Computed values

* SrPtN (space group P4/mmm): r²SCAN lowest plasma frequency of any direction 1.81 eV, highest plasma frequency of any direction 8.97 eV, root-mean-square Fermi velocity 8.25 10⁵ m/s, resistivity times mean free path 14.0 10⁻¹⁶ Ω m², resistivity times mean free path, along the best axis 5.1 10⁻¹⁶ Ω m², resistivity times mean free path, along the worst axis 114.0 10⁻¹⁶ Ω m²
* Mo2Hg2O7 (space group P-1, #2): an independent-particle absorption spectrum (r²SCAN, shifted to HSE06's gap) birefringence at 589 nm 0.417, refractive index at 589 nm 2.26, computed height of the onset of absorption above the band gap 0.31 eV